formula  space group  system  theory  remark  result
the gas-phase ligand exchange HfH3I + BH3 → HfH4 + BH2I  -  -  collision-limit rate theory on PBE0-D3(BJ)//ωB97X-D3(BJ)  not checked against measurements; no saddle was found, and the real rate may be far lower; the pair may be trapped as a complex  upper bound on log10(k∞/cm³ molecule⁻¹ s⁻¹) at 100 °C -27.3; upper bound on log10(k∞/cm³ molecule⁻¹ s⁻¹) at 200 °C -23.5; upper bound on log10(k∞/cm³ molecule⁻¹ s⁻¹) at 300 °C -21.1; upper bound on log10(k∞/cm³ molecule⁻¹ s⁻¹) at 400 °C -19.3
a-In–Ga–Zn–O with cation ratio In:Ga:Zn = 2:3:1  -  In atom (neighbours O at 2.06, 2.07, 2.09 and 2.09 Å; H at 1.86 Å; nearest metal Ga at 3.21 Å; 1.86 Å from the defect) at interstitial H (charge -1; as H on metal; nearest metals In at 1.9 Å, In at 2.0 Å, Ga at 2.7 Å, In at 3.1 Å and Zn at 3.2 Å)  HSE06 on r2SCAN geometries  such values missed their lab check, which had only other elements; a learned potential made the glass; usually not the lowest form at this charge; includes a lasting rearrangement of the glass  ¹¹⁵In quadrupolar coupling constant C_Q 259 MHz; quadrupolar asymmetry 0.55
Pd(111) with 3.8 F per nm² on its terrace  -  etch step *PdF + *F → PdF2(g) (the Pd is an adatom, and takes F from the terrace), 1.05 nm² cell  r2SCAN+rVV10  not checked against measurements; r2SCAN+rVV10's magnetism here may be an artefact; the open-shell product is less sure  ΔE to the separated products 2.57 eV; E_des of the gaseous product 3.34 eV; desorption energy of the gas-phase product from its most stable adsorbed configuration found 3.49 eV
ordered Ga0.875Al0.125As  F-43m  C dopant on a Ga site, ordered alloy, Wyckoff position 4a, coordinated by 4 As at an average distance of 2.46 Å  HSE06 hybrid DFT  -  d_min(C–As), q = +1 2.10 Å; displacement of C from the lattice site in charge state +1 0.02 Å; d_min(C–As), q = 0 2.12 Å; displacement of C from the lattice site in charge state 0 0.01 Å; d_min(C–As), q = -1 1.98 Å; displacement of C from the lattice site in charge state -1 1.09 Å
an antiparallel bilayer of MgCl2 on HfS2 in AbC BaC stacking  -  sites lettered from the bottom, anions in capitals, strained to a common lattice  HSE06-D3(BJ) on r2SCAN+rVV10 geometries  not checked against measurements  potential step (top vacuum minus bottom vacuum) 53.8 mV
w-AlN  -  complex of a Zr dopant on an Al site and a Ga dopant on an Al site, charge 0, spin 1/2, about Cs symmetry, nucleus: Zr with 5 N at 2.06 to 2.72 Å, part of the defect and with the most spin  r2SCAN on HSE06 geometries  hardly checked against measurements for such a metal; much of the isotropic part may be the PAW potential's error; the isotropic part is numerically unsure by about 3 MHz; the orbital term is left out, and may be large; the isotropic part lacks core polarization; in a test radical the isotropic part was over 25% off the all-electron value  ⁹¹Zr Fermi contact term A_iso 71.7 MHz
Al(CH3)2Cl2_ads + Cu_ads → Al(CH3)Cl2_ads + Cu(CH3)_ads on the θ-CuAl2(101) surface terminated by both Al and Cu  -  -  optB88-vdW//rev-vdW-DF2  the same calculation in rev-vdW-DF2 missed its lab check; a lower path, on which other bonds change too, may exist  Ea relative to separately adsorbed reactants 1.13 eV
ZB GaAs  -  complex of a B dopant on a Ga site and As on the Ga site, charge 0, Cs symmetry, local vibrational mode: the 2nd highest of 3  HSE06 at r2SCAN's lattice  -  harmonic wavenumber for a supercell of 64 lattice sites with single-k-point sampling 544 cm⁻¹